Compound, Symmetry, Case, Method, Remark, Result
Cs2ZnSi, Cmcm, "(010) surface, 11.6 Å film", HSE12s, doubtful: it includes the strain energy of another functional's geometry, surface energy 0.34 J/m²
Mg2SrBaSi2, P4mm, "neutral magnesium antisite on the barium site, calculated in a cell of 24 atoms", PBEsol, -, density of states within about 0.4 eV of the Fermi level 0.198 states/eV per atom